crystal, symmetry, system, method, remark, result
NbWO4, Cmmm, at 2 GPa, DFT-PBEsol, -, electronic DOS in a window of about ±0.2 eV centered on the Fermi energy 0.487 states/eV per atom
lithium oxide, "Fm-3m, No. 225", +1.2% biaxial strain parallel to (001), r2SCAN+D3(BJ), -, "computed direct gap Eg,dir 5.943 eV"
K5VO4, "Pmmn, No. 59", -, DFT-r2SCAN, -, maximum site-projected spin moment 1.700 Bohr magnetons
ReSTe, P-6m2, at 8 GPa, PBE+D3(BJ), doubtful, maximum site-projected spin moment 0.316 Bohr magnetons
Cu2SSe, "P-6m2, No. 187", under an applied pressure of 12 GPa, WC, -, electronic DOS in a window of about ±0.4 eV centered on the Fermi energy 0.298 states/eV per atom
Ga4P2AsSb, "Cm, No. 8", -, DFT-HSE06, -, "computed direct gap Eg,dir 1.078 eV"
HfZrNbN3, I4mm, +1% biaxial strain in the (001) plane, DFT-PBEsol, -, strain perpendicular to the (001) plane -0.352 %
KInS2, "R-3m, No. 166", "under biaxial strain of +1.5% in the (0001) plane, other dimensions fixed", HSE06@PBE, -, computed energy band gap 2.77 eV